Simulation summary

MACE-MPA-0 (machine-learned potential) predicts that AgNiIn2 [P-6m2] has a volume of 19.0 Å³ per atom.

GGA-PBEsol predicts that NbMoWAl [P4/mmm] (1/1 superlattice) has a volume of 15.7 Å³ per atom.

DFT-LDA predicts that CuIrAl4 [Pmmn] (2/2 superlattice) has a volume of 16.1 Å³ per atom.

GGA-PBEsol gives Ba4Pt2CuAu [R3m] (1/1 superlattice) a volume of 36.7 Å³ per atom.

GGA-PBEsol predicts that Ba2Au2GaSn [Pmc21] (1/1 superlattice) has a volume of 26.3 Å³ per atom.

HSE predicts that NiIr2Si2 [P-3m1] has a volume of 13.3 Å³ per atom.

GGA-PBEsol predicts that CsLuTe2 [R-3m] has a volume of 36.6 Å³ per atom.

r²SCAN gives Ti6InSn [P21/m] (2/2 superlattice) a volume of 18.0 Å³ per atom.

EAM (force field) gives ordered TaMo1.5W1.5 [Pmmn] (2/2 superlattice) a volume of 16.2 Å³ per atom.

rVV10 gives HfVSe4 [P-3m1] a volume of 23.4 Å³ per atom.

HSE predicts that Cs2PtH2 [I4/mmm] has a volume of 27.1 Å³ per atom.

OFR2 predicts that CdCoNiIn [F-43m] (remark: not the ground state) has a volume of 14.7 Å³ per atom.